Computed values

Calculations on an O atom (bonded to 3 In and 1 Zn; 3.93 Å from the defect) at interstitial H (charge -1; as H on metal; nearest metals Zn at 1.6 Å, Ga at 1.8 Å, Ga at 2.7 Å, In at 3.1 Å and Ga at 3.3 Å) in amorphous InGaZnO4 with DFT (r2SCAN) (remark: such values missed their lab check; a learned potential made the glass; usually not the lowest form at this charge) yield an oxygen-17 quadrupolar coupling C_Q of -2.97 MHz and an EFG tensor asymmetry of 0.89. Calculations on an O atom (bonded to 3 In and 1 Ga at 1.93 to 2.29 Å) (the higher in coupling of 2 such) in amorphous In-Ga oxide (In:Ga = 2:1) (defect-free, quenched sample 2) with LAK on r2SCAN geometries (remark: such values missed their lab check; a learned potential made the glass) yield an oxygen-17 quadrupolar coupling C_Q of 1.84 MHz. With LAK on r2SCAN geometries, we obtain for an O atom (bonded to 3 In; 3.49 Å from the defect) at interstitial H (charge +1; as a hydroxyl; nearest metals Ga at 2.3 Å, Zn at 2.5 Å, In at 2.7 Å, Ga at 2.7 Å and Zn at 2.8 Å) in In-Ga-Zn oxide (amorphous, 2:1:1 metal atomic ratio) (remark: such values missed their lab check; a learned potential made the glass) an oxygen-17 quadrupolar coupling C_Q of 4.46 MHz. Calculations on an O atom (bonded to 1 Ga and 3 Zn; 2.76 Å from the defect) at interstitial H (charge -1; as a hydroxyl; nearest metals Ga at 2.3 Å, Zn at 2.4 Å, Ga at 2.7 Å, Ga at 2.8 Å and Zn at 2.9 Å) in amorphous Ga-Zn oxide (Ga:Zn = 1:2) with LAK on r2SCAN geometries (remark: such values missed their lab check; a learned potential made the glass; metals trap two of the electrons, and in HSE06 such forms are almost never as stable as charge +1) yield an oxygen-17 quadrupolar coupling C_Q of 1.70 MHz. Calculations on an O atom (bonded to 2 In and 2 Zn; 2.64 Å from the defect) at an O vacancy (charge +2; the missing O was bonded to 3 In and 1 Zn; nearest metals Zn at 1.9 Å, In at 2.3 Å, In at 2.4 Å, In at 2.6 Å and In at 3.4 Å) in In-Ga-Zn oxide (amorphous, 3:1:2 metal atomic ratio) with HSE06 on r2SCAN geometries (remark: such values missed their lab check; a learned potential made the glass; includes a lasting rearrangement of the glass) yield an oxygen-17 quadrupolar coupling C_Q of -3.17 MHz. With r2SCAN with semicore states, we obtain for an O atom (bonded to 2 Ga and 2 Zn at 1.87 to 2.15 Å) in In-Ga-Zn oxide (amorphous, 1:2:1 metal atomic ratio) (pristine, quenched model 4) (remark: such values missed their lab check; a learned potential made the glass) an oxygen-17 quadrupolar coupling C_Q of -3.81 MHz. Calculations on an O atom (bonded to 1 In and 2 Ga; 2.61 Å from the defect) at an O vacancy (charge 0; the missing O was bonded to 3 Ga; nearest metals Ga at 1.5 Å, Ga at 1.8 Å, Ga at 2.1 Å, Ga at 3.2 Å and Ga at 3.5 Å) in amorphous In-Ga oxide (In:Ga = 1:5) with LAK on r2SCAN geometries (remark: such values missed their lab check; a learned potential made the glass) yield an oxygen-17 quadrupolar coupling C_Q of 4.66 MHz. Calculations on an O atom (bonded to 1 In and 2 Zn; 3.96 Å from the defect) at an O vacancy (charge +2; the missing O was bonded to 3 In; nearest metals In at 2.1 Å, In at 2.3 Å, In at 2.9 Å, Zn at 2.9 Å and Zn at 3.1 Å) in amorphous indium zinc oxide with an atomic In:Zn ratio of 1:5 with LAK on r2SCAN geometries (remark: such values missed their lab check; a learned potential made the glass; includes a lasting rearrangement of the glass) yield an oxygen-17 quadrupolar coupling C_Q of 3.59 MHz. Calculations on an O atom (bonded to 2 In and 1 Ga; 3.04 Å from the defect) at interstitial H (charge -1; as H on metal; nearest metals In at 1.9 Å, In at 2.1 Å, In at 3.0 Å, Zn at 3.3 Å and Ga at 3.6 Å) in In-Ga-Zn oxide (amorphous, 4:2:3 metal atomic ratio) with DFT (r2SCAN) (remark: such values missed their lab check; a learned potential made the glass; usually not the lowest form at this charge; the sign means little, as η is near 1) yield an oxygen-17 quadrupolar coupling C_Q of 5.44 MHz and an EFG tensor asymmetry of 0.94. With LAK on r2SCAN geometries, we obtain for an O atom (bonded to 3 Ga; 3.02 Å from the defect) at an O vacancy holding one H (charge -1; as H on metal; the missing O was bonded to 3 Ga; nearest metals Ga at 1.6 Å, Ga at 1.6 Å, Ga at 2.1 Å, Ga at 3.3 Å and Ga at 3.4 Å) in amorphous Ga2O3 (remark: such values missed their lab check; a learned potential made the glass; metals trap two of the electrons, and in HSE06 such forms are almost never as stable as charge +1) an oxygen-17 quadrupolar coupling C_Q of 6.00 MHz. Calculations on an O atom (bonded to 3 In; 2.93 Å from the defect) at an O vacancy holding one H (charge +1; as H on metal; the missing O was bonded to 3 In; nearest metals In at 2.2 Å, In at 2.2 Å, In at 2.3 Å, In at 3.8 Å and In at 3.8 Å) in amorphous In2O3 with LAK on r2SCAN geometries (remark: such values missed their lab check; a learned potential made the glass) yield an oxygen-17 quadrupolar coupling C_Q of 4.69 MHz. With DFT (r2SCAN), we obtain for an O atom (bonded to 4 Zn; 3.26 Å from the defect) at interstitial H (charge -1; as a hydroxyl; nearest metals Zn at 2.4 Å, Zn at 2.4 Å, Zn at 2.6 Å, Zn at 2.6 Å and Zn at 3.3 Å) in amorphous Ga-Zn oxide (Ga:Zn = 1:5) (remark: such values missed their lab check; a learned potential made the glass; it may ionize in a larger cell; metals trap two of the electrons, and in HSE06 such forms are almost never as stable as charge +1; includes a lasting rearrangement of the glass) an oxygen-17 quadrupolar coupling C_Q of 1.79 MHz and an EFG tensor asymmetry of 0.47. Calculations on an O atom (bonded to 4 Zn; 3.13 Å from the defect) at interstitial H (charge -1; as a hydroxyl; nearest metals Zn at 2.2 Å, Zn at 2.4 Å, Zn at 2.4 Å, In at 2.6 Å and Zn at 2.7 Å) in amorphous In-Zn oxide (In:Zn = 1:3) with LAK on r2SCAN geometries (remark: such values missed their lab check; a learned potential made the glass; it may ionize in a larger cell; metals trap two of the electrons, and in HSE06 such forms are almost never as stable as charge +1; includes a lasting rearrangement of the glass) yield an oxygen-17 quadrupolar coupling C_Q of -2.34 MHz. With LAK on r2SCAN geometries, we obtain for an O atom (neighbours Zn at 1.86 Å (which has 4 O), Zn at 1.86 Å (5 O), In at 2.07 Å (6 O); 2.75 Å from the defect) at interstitial H (charge -1; as H on metal; nearest metals Zn at 1.6 Å, In at 1.9 Å, In at 3.0 Å, Zn at 3.3 Å and Zn at 3.3 Å) in In-Ga-Zn oxide (amorphous, 2:2:1 metal atomic ratio) (remark: such values missed their lab check; a learned potential made the glass; usually not the lowest form at this charge; includes a lasting rearrangement of the glass) an oxygen-17 quadrupolar coupling C_Q of 4.04 MHz and an EFG tensor asymmetry of 0.51. Calculations on an O atom (bonded to 3 In and 1 Zn; 3.60 Å from the defect) at interstitial H (charge -1; as a hydroxyl; nearest metals Zn at 2.2 Å, Zn at 2.7 Å, In at 2.7 Å, Zn at 2.7 Å and Zn at 2.8 Å) in In-Ga-Zn oxide (amorphous, 1:1:4 metal atomic ratio) with LAK on r2SCAN geometries (remark: such values missed their lab check; a learned potential made the glass; it may ionize in a larger cell; metals trap two of the electrons, and in HSE06 such forms are almost never as stable as charge +1) yield an oxygen-17 quadrupolar coupling C_Q of -1.86 MHz. Calculations on an O atom (bonded to 2 In and 2 Zn; 3.56 Å from the defect) at interstitial H (charge -1; as a hydroxyl; nearest metals In at 2.6 Å, In at 2.6 Å, Zn at 2.7 Å, Zn at 2.8 Å and Zn at 3.0 Å) in In-Ga-Zn oxide (amorphous, 2:1:2 metal atomic ratio) with DFT (r2SCAN) (remark: such values missed their lab check; a learned potential made the glass; it may ionize in a larger cell; metals trap two of the electrons, and in HSE06 such forms are almost never as stable as charge +1; includes a lasting rearrangement of the glass) yield an oxygen-17 quadrupolar coupling C_Q of -3.48 MHz and an EFG tensor asymmetry of 0.69. Calculations on an O atom (bonded to 3 In; 3.46 Å from the defect) at an O vacancy (charge +2; the missing O was bonded to 3 In and 1 Zn; nearest metals In at 2.4 Å, In at 2.4 Å, In at 2.5 Å, Zn at 2.5 Å and Zn at 3.2 Å) in In-Ga-Zn oxide (amorphous, 4:1:1 metal atomic ratio) with HSE06 on r2SCAN geometries (remark: such values missed their lab check; a learned potential made the glass) yield an oxygen-17 quadrupolar coupling C_Q of 6.78 MHz.